First-principles data

compound  symmetry  theory  DD-r2SCANH minimum direct gap minus fundamental gap [eV]
tetragonal lanthanum tantalate  #88  DD-r²SCANH with spin-orbit coupling  0.14
orthorhombic O5 Ta1 V1  #62  DD-r²SCANH with spin-orbit coupling  0.02
OsSi2P4  P21  DD-r²SCANH with spin-orbit coupling  0.15
orthorhombic Ga1 La3 O1 S5  #62  DD-r²SCANH with spin-orbit coupling  0.00